Simulation summary

Compound; Space group; System; Theory; Result; expt.
CaMn4O5; No. 166; -; r²SCAN+U, Reuss's bound at 300 K; Reuss bulk modulus at 300 K by r2SCAN+U 142.2 GPa; -
NbN; Fm-3m; -; r2SCAN; "width of the hyperbolic range of photon energy 0.00 eV; chroma C* 2; lightness L* 96; redness a* -1; yellowness b* 2; least plasma energy over polarisations 10.01 eV"; -
GePdSe; No. 29; -; r2SCAN; bulk modulus 108 GPa; -
BiHgMg2Na7O12Te; No. 3; temperature: 300; Boltzmann equation in PET-MAD, on a structure that the potential relaxed and DFT didn't; "mean lattice thermal conductivity at 300 K by the Boltzmann equation in a learned potential 1.82 W/(m K); lattice thermal conductivity in its best direction at 300 K by the Boltzmann equation in a learned potential 2.30 W/(m K); lattice thermal conductivity in its worst direction at 300 K by the Boltzmann equation in a learned potential 1.56 W/(m K); ratio of the best direction's lattice thermal conductivity to the worst's at 300 K by the Boltzmann equation in a learned potential 1.48; mean lattice thermal conductivity with one isotope of each element at 300 K by the Boltzmann equation in a learned potential 1.82 W/(m K); mean width of the phonons, as a share of their frequency, at 300 K by the Boltzmann equation in a learned potential 3.11 %"; -
OZn; No. 225; temperature: 300; Boltzmann equation in PET-MAD, on a structure that the potential relaxed and DFT didn't; "mean lattice thermal conductivity at 300 K by the Boltzmann equation in a learned potential 10.97 W/(m K); lattice thermal conductivity in its best direction at 300 K by the Boltzmann equation in a learned potential 10.97 W/(m K); lattice thermal conductivity in its worst direction at 300 K by the Boltzmann equation in a learned potential 10.97 W/(m K); ratio of the best direction's lattice thermal conductivity to the worst's at 300 K by the Boltzmann equation in a learned potential 1.00; mean lattice thermal conductivity with one isotope of each element at 300 K by the Boltzmann equation in a learned potential 11.13 W/(m K); mean width of the phonons, as a share of their frequency, at 300 K by the Boltzmann equation in a learned potential 5.87 %"; OZn (wurtzite, P63mc): thermal conductivity 0.54 W/(cm K) (300 K)
Br5Pb2Tl (001); No. 140; -; r²SCAN+rVV10; ionization potential 6.5 eV; -
Ca11Bi2O11; I4/mmm; -; r2SCAN; contrast of the reflectance between polarisations at 633 nm 49 points; -
chalcopyrite CdP2Si; -; non-spin-polarized; r2SCAN; "density 3.96 g/cm³; cohesive energy 3.42 eV/atom"; CdP2Si (chalcopyrite, I-42d): density 3.97 g/cm³ (pycnometric)